When Ca2Au3As (space group Fmmm) is calculated with DFT (r2SCAN), the shear modulus is 19 GPa and the Young's modulus is 51 GPa.
We ran DFT (r2SCAN) on CrNi$_{6}$In (space group P4/mmm, no. 123) and found that its shear modulus is 81 GPa and its Young's modulus is 212 GPa.
When PtPb$_{2}$ (space group I4/mcm, no. 140) is calculated with DFT (r2SCAN), the shear modulus is 16 GPa and the Young's modulus is 45 GPa.
When Fe$_{5}$Si (space group P$\bar{3}$m1, no. 164) is calculated with r²SCAN+rVV10, the shear modulus is 54 GPa and the Young's modulus is 146 GPa.
When Ca$_{6}$Pt$_{5}$ (space group C2/m, no. 12) is calculated with DFT (r2SCAN), the shear modulus is 24 GPa and the Young's modulus is 62 GPa.
We ran DFT (r2SCAN) on TiAs2O7 (space group C2/c) and found that its shear modulus is 56 GPa and its Young's modulus is 139 GPa.
We ran DFT (r2SCAN) on ZrFe3 (space group P63/mmc) and found that its shear modulus is 84 GPa and its Young's modulus is 212 GPa.
When AcNiAl (space group P2$_{1}$3, no. 198) is calculated with DFT (r2SCAN), the shear modulus is 26 GPa and the Young's modulus is 70 GPa.
We ran DFT (r2SCAN) on B20 PdGa and found that its shear modulus is 56 GPa and its Young's modulus is 150 GPa.
When Ta3Fe3AlSi5 (space group Immm) is calculated with DFT (r2SCAN), the shear modulus is 128 GPa and the Young's modulus is 317 GPa.
We ran DFT (r2SCAN) on CrBe$_{15}$Si$_{16}$As$_{32}$ (space group I$\bar{4}$, no. 82) and found that its shear modulus is 54 GPa and its Young's modulus is 134 GPa.
We ran DFT (r2SCAN) on Ti$_{3}$VC$_{2}$Sb$_{2}$ (space group P3m1, no. 156) and found that its shear modulus is 78 GPa and its Young's modulus is 200 GPa.
We ran DFT (r2SCAN) on TiMo3B4 (space group Amm2) and found that its shear modulus is 208 GPa and its Young's modulus is 507 GPa.
When CuAl2-type FeSn$_{2}$ is calculated with DFT (r2SCAN), the shear modulus is 61 GPa and the Young's modulus is 147 GPa.
When MgGa$_{3}$As$_{3}$Te (space group R3m, no. 160) is calculated with r²SCAN+rVV10, the shear modulus is 32 GPa and the Young's modulus is 81 GPa.
We ran DFT (r2SCAN) on Zr3Ga2 (space group P4/mbm) and found that its shear modulus is 72 GPa and its Young's modulus is 178 GPa.
When Sc$_{4}$GaTe$_{3}$ (space group P2/c, no. 13) is calculated with DFT (r2SCAN), the shear modulus is 39 GPa and the Young's modulus is 97 GPa.
We ran DFT (r2SCAN) on MnPdSb$_{6}$ (space group C2/m, no. 12) and found that its shear modulus is 33 GPa and its Young's modulus is 81 GPa.
We ran r²SCAN+rVV10 on Na2WO4 (space group Fd-3m) and found that its shear modulus is 36 GPa and its Young's modulus is 91 GPa.
When BiSc3Te2 (space group Cmcm) is calculated with r²SCAN+rVV10, the shear modulus is 40 GPa and the Young's modulus is 100 GPa.
We ran DFT (r2SCAN) on LiNi$_{2}$F$_{5}$ (space group Cmcm, no. 63) and found that its shear modulus is 32 GPa and its Young's modulus is 83 GPa.
We ran DFT (r2SCAN) on Y$_{2}$Ni$_{12}$As$_{7}$ (space group P$\bar{6}$, no. 174) and found that its shear modulus is 54 GPa and its Young's modulus is 144 GPa.
We ran DFT (PBEsol) on Cu$_{8}$Sn (space group I4/mmm, no. 139) and found that its shear modulus is 45 GPa and its Young's modulus is 122 GPa.
We ran r²SCAN+rVV10 on ordered Cd$_{0.5}$Zn$_{0.5}$Sb (space group P2$_{1}$2$_{1}$2$_{1}$, no. 19) and found that its shear modulus is 27 GPa and its Young's modulus is 68 GPa.